We ran HSE06 on a-SiO2/a-InGaZnO4 interface with a nearby oxygen vacancy (z = 1.6 Å into amorphous SiO2, with z = 0 at interface 1) (remark: one site in one model; a metastable level; a nearby site is lower; a lower state of another sort isn't counted; this method missed its lab check) and found that its transition level above valence band of amorphous InGaZnO4 (+1/0) is 1.32 eV.

When N_O-H complex near the a-Al2O3/a-InGaZnO4 interface (z = 2.7 Å into amorphous InGaZnO4, with z = 0 at interface 2) is calculated with TASK (remark: one site in one model; a metastable level in HSE06; the glass itself may hold the carrier; includes a wider rearrangement of the stack; an unsure charge correction; its depth differs with its charge; the same calculation in HSE06 missed its lab check), the transition level above valence band of amorphous InGaZnO4 (+2/+1) is 1.54 eV.